Compound & Case & Functional & Remark & Result \\
\hline
CaMgSi$_2$O$_6$ (amorphous) & reaction Ca-O + H2 → Ca-H + H-O of one molecule with one Ca-O bond, at one 2.45 Å bond picked for a low product, with the attacked Ca bonded to 5 O, and the leaving O to 1 Si, 1 Mg and 1 Ca at angles of 98° and 137° to the bond, in the product & r2SCAN+rVV10 & a learned potential made the glass; other bonds change too & Bader charge on the attacked Ca atom 1.62 e; net Bader charge on the departing O -1.53 e; Bader charge of the molecule-derived attacking H -0.74 e; QTAIM charge of the transferred H atom 0.68 e \\
interstitial H near the Al$_2$SiO$_5$/GaN(0001) interface & N-face (000$\bar{1}$) GaN/amorphous Al$_2$SiO$_5$ interface 2, 3.3 Å on the a-Al$_2$SiO$_5$ side, bonded to 1 O in charge state +1, to 2 Al in charge state -1 & hybrid DFT (HSE06) & one site in one model; includes a wider rearrangement of the stack; not converged with the cell's size; this method missed its lab check & thermodynamic charge-state transition energy (+1/-1) from the valence band top of GaN 2.97 eV; (+1/-1) charge transition level below the CBM of GaN 0.24 eV; ε(+1/-1) − E$_{VBM}$, a-Al$_2$SiO$_5$ 3.87 eV; trap depth below the conduction band of amorphous Al$_2$SiO$_5$, +1/-1 transition 1.85 eV \\